hybrid DFT (HSE06) run on C11b Cr2Al, Hf-on-Al substitution (Hf_Al), site fraction 1/9 finished: density of electronic states g(E) within roughly 0.4 eV on either side of the Fermi level = 0.459 states/eV per atom